DFT results

Calculations on the Li interstitial in chalcopyrite copper indium selenide with the study of a defect (r2SCAN, against HSE06's band edges) yield a defect formation energy for a midgap Fermi level, minimized over the allowed atomic chemical potentials of 0.82 eV and an interstitial E_f at EF = Eg/2 (elemental chemical potential) of -1.15 eV.

With the study of a defect (r2SCAN, against HSE06's band edges), we obtain for the F interstitial in CaZnSi₃O₈ (space group P-1) a defect formation energy for a midgap Fermi level, minimized over the allowed atomic chemical potentials of 1.29 eV and an interstitial E_f at EF = Eg/2 (elemental chemical potential) of -1.97 eV.

Calculations on the Na interstitial in AgCu₃In₄Te₈ (space group P1) with the study of a defect (r2SCAN+rVV10, against HSE06's band edges) yield a defect formation energy for a midgap Fermi level, minimized over the allowed atomic chemical potentials of 0.97 eV and an interstitial E_f at EF = Eg/2 (elemental chemical potential) of -0.65 eV.

With the study of a defect (r2SCAN+rVV10, against HSE06's band edges), we obtain for a Co dopant on a Si site in Ba₃SiS₅ (space group Pnma) a defect formation energy for a midgap Fermi level, minimized over the allowed atomic chemical potentials of -0.49 eV.

Calculations on the N interstitial in Bi₃SbTe₆ (space group P2₁/m) with the study of a defect (r2SCAN+rVV10, against HSE06's band edges) yield a defect formation energy for a midgap Fermi level, minimized over the allowed atomic chemical potentials of 2.90 eV and an interstitial E_f at EF = Eg/2 (elemental chemical potential) of 1.87 eV.

With the study of a defect (r2SCAN, against HSE06's band edges), we obtain for Cu on Ti's site in TiGeO4 (space group Cmmm) a defect formation energy for a midgap Fermi level, minimized over the allowed atomic chemical potentials of 1.68 eV.

Calculations on the H interstitial in ordered CuInTe₁.₅S₀.₅ (space group C2) with the study of a defect (r2SCAN+rVV10, against HSE06's band edges) yield a defect formation energy for a midgap Fermi level, minimized over the allowed atomic chemical potentials of 1.73 eV.

With the study of a defect (r2SCAN, against HSE06's band edges), we obtain for a native O interstitial in ErVO₄ (erbium vanadate) (space group I4₁/a) a defect formation energy for a midgap Fermi level, minimized over the allowed atomic chemical potentials of 2.98 eV and an interstitial E_f at EF = Eg/2 (elemental chemical potential) of 1.88 eV.